DFT results

compound & space group & case & theory & remark & result \\
\hline
clean (0001) surface of ruthenium & - & band of the symmetric Si-Cl stretch of Cl bonded to Ru and Si (mixed with the Ru-Si stretch of Si bonded to three Cl and Ru; one mode per cell) at the reacting site after the step SiCl4 → SiCl3* + Cl*, 1.0 nm² cell & r²SCAN+rVV10 & the product may have lower forms & mean length of the bonds involved in the stretch 2.177 angstrom; axial component of the bond's Cartesian interatomic force constant 6.4 eV/Å²; participation of the named motion in the band 57 % \\
amorphous In-Ga-O with In:Ga = 1:5 & - & Ga atom (bonded to 4 O; 3.16 Å from the defect) (the lower in coupling of 2 such) at an O vacancy with two H 4.2 and 7.2 Å away (charge +2; as one H on metal and a hydroxyl; the missing O was bonded to 3 Ga; the metals nearest to the vacant site are Ga at 1.9 Å, Ga at 2.2 Å, Ga at 2.3 Å, Ga at 3.0 Å and Ga at 3.0 Å) & LAK on r²SCAN geometries & such values missed their lab check; a learned potential made the glass & C_Q (e²qQ/h) of ⁷¹Ga -20.0 MHz \\
interstitial H near the Al2O3/In0.5Ga0.5As(110) interface & - & 0.3 Å into the amorphous Al2O3 from interface 2, the lower (110) face of In0.5Ga0.5As against Al2O3, bonded to 1 As at charge +1, bonded to 1 Al + 1 Ga at charge -1 & HSE06 & one site in one model & total spin magnetic moment (q = -1) 0.00 μB; d(H–Al), shortest bond of the H atom, q = -1 1.673 angstrom; IAO charge of the H atom, charge state -1 -0.20 e \\
zinc-blende SiGe & - & defect pair of a fluorine interstitial defect and substitutional boron on the silicon site, an ordered alloy, charge -1, spin 1/2, about C3v symmetry, nucleus: Si with 4 Ge at 2.39 to 2.40 Å, 5.55 Å from the atom with the most spin, mean of 3 alike & r²SCAN on HSE06 geometries & this charge is never the stable one; probably depends on the cell's size; the isotropic part lacks core polarization & isotropic hyperfine constant a(²⁹Si) -36.7 MHz; ²⁹Si anisotropic HFCC A_aniso (A∥ = A_iso + 2A_aniso) -2.49 MHz \\
MoO2(OH)–OMoO2OH + H2O (aqueous Mo–O cleavage, MoO3 cluster model) & - & 4 further explicit waters, in pure water, hydrolysis & LC-ωPBE-D3(BJ)/SMD//B3LYP-D4 & this method missed its lab check; the metal has fewer neighbors than in many solids, so may react far more easily than its film; the metal may hold too few waters; ωB97M-V's barriers on metals are below measured ones; forms with a further bridge, which can be much lower, were left out & Gibbs energy of activation at 25 °C taken as the largest increase from the reactants or any preceding minimum 24.7 kJ/mol; log10(k_Eyring/s⁻¹) per bond at 25 °C in pure water 8.5 \\
water-solvated [Ta(C6H12NO3)(OH)2] complex & - & distorted octahedral, singlet, ligand bound by 3 alcohol O and 1 amine N; ligand, in any protonation state: triethanolamine & B3LYP-D4/C-PCM with no outer waters & - & shortest bond length from Ta to the ligand's alcohol O 1.949 Å; longest bond length from Ta to the ligand's alcohol O 1.995 Å; Ta–N(amine) bond length 2.384 angstrom; shortest tantalum–hydroxide bond length 1.943 angstrom; Ta–OH bond length (max) 1.991 angstrom \\
gallium mononitride & - & defect pair of substitutional fluorine on the nitrogen site and substitutional calcium on the gallium site, charge +1, Cs symmetry, local vibrational mode: the only one, mainly a stretch of Ca-F, in a phonon gap & HSE06 at r²SCAN's lattice & its lab check passed, but had no case like this & vibrational frequency in the harmonic approximation 407 cm^-1 \\
the transition state of the gas-phase reaction Hf(CH3O)3Cp + Si(OH)3(Si(OH)3) → Hf(Si(OH)3)(CH3O)2Cp + Si(OH)3(OCH3) & - & singlet path, step 1 of 2; second reactant: a molecular model of an oxygen vacancy, which is an Si-Si bond; surface modeled: silica & ωB97X-D3(BJ) & another of the model's groups binds in the highest saddle, which may lie too low & length of the Hf–O bond that is cleaved in the reaction 2.35 angstrom; bond order (Mayer) of the Hf–O bond broken on going from reactants to products 0.25; Si···Si separation for the bond broken by the reaction 2.94 angstrom; Mayer bond order of the Si-Si bond cleaved in the reaction 0.43; d(Hf–Si) for the bond formed by the reaction 3.54 angstrom; Mayer bond order (MBO) of the Hf–Si bond created during the reaction 0.05 \\
the aqueous cleavage of the Si-O bond of Si(OH)2-O in the ring Si(OH)2O(SiH2O)3 (a cluster model of SiO2) by H2F3⁻ & - & 3 further explicit waters, etchant at 1 mol/L, associative path & LC-ωPBE-D3(BJ)/SMD//B3LYP-D4 & this method missed its lab check; the change with temperature is unreliable & lg(k/s⁻¹) per bond from Eyring theory at 80 °C and c(etchant) = 1 mol/L 4.0 \\
YAG (yttrium aluminium garnet) & #230 & substitutional lithium on the yttrium site & HSE06 & - & zero-phonon line (ZPL) for electron capture at q = -1 4.72 eV; relaxation energy for electron capture in charge state -1 1.26 eV; mean phonon energy of the q → q − 1 electron-capture transition with q = -1 68 meV; lower-bound estimate of the Huang–Rhys parameter S for electron trapping in charge state -1 18.4; classical barrier height Eb for radiationless electron capture at defect charge -1 2.38 eV; emission maximum assuming radiative electron capture by a center of charge -1 3.46 eV \\
InN (P63mc) with Ge on 1.39% of the In sites (4.5×10²⁰ cm⁻³) & - & periodic array of neutral dopants, at the undoped r2SCAN lattice, no spin-orbit coupling & TASK on r²SCAN geometries & the same calculation in HSE06 missed its lab check & calculated Eg(doped) − Eg(undoped), taken between host-like band edges -0.028 eV \\
vacant O site near the interface of orthorhombic-phase Hf0.5Zr0.5O2(100) on amorphous SiO2 & - & 1.8 Å into the amorphous SiO2 from interface 1, total charge 0, reaction: Si-Si + HF → Si-F + H-Si & r²SCAN+rVV10 & one path at one site in one model; an end point may not be fully relaxed; may include a change elsewhere in the stack; the path dips below its end; the products have a lower arrangement; not checked against measurements & final-state energy relative to the isolated neutral site and gas-phase HF -0.74 eV \\